Calculated properties

Q: What does r²SCAN+U+rVV10 give for AgVBr4 (C2/c)?
A: The m(V) is 1.90 Bohr magnetons.